tetragonal Hf5NbPd2 [I4/mmm] was studied in DFT (r2SCAN), where its mass density equals 12.82 g/cc, its average nearest-neighbor distance ⟨d_NN⟩ equals 2.898 angstrom, its a-axis lattice constant equals 4.616 angstrom, its cell length c equals 14.56 angstrom, its mean nearest-neighbour (NN) distance of niobium for a coordination number of 14 equals 3.173 angstrom and its mean nearest-neighbour (NN) distance of hafnium for a coordination number of 14 equals 3.140 angstrom.
monoclinic BaO3PbPt [C2/m] was studied in DFT (r2SCAN) (remark: doubtful), where its m_e* equals 0.45 m_0.
trigonal Mo3N6WZr2 [P312] was studied in DFT (LDA), where its formation enthalpy equals -1.35 eV atom⁻¹.
Within CHGNet 0.3.0 (machine-learned potential), tetragonal MgSe [P42/mnm] (+1.6% biaxial strain parallel to (100)) is found to have a strain energy of -1.498 meV atom⁻¹ and an average in-plane stress (σ_xx + σ_yy)/2 (tensile > 0) of 0.723 GPa.